Computed values

Q: What does r²SCAN+rVV10 give for the reaction MoOF3* + H2 → MoHOF2* + HF on wurtzite CoO(0001) with 5.7 bridging OH per nm² (a model of cobalt's native oxide), carrying the product of MoOF4 → MoOF3* + F* (in-plane cell area 1.40 nm²) (remark: the precursor's own reaction is doubtful)?
A: The length of the new Mo-H bond in the product is 1.69 Å.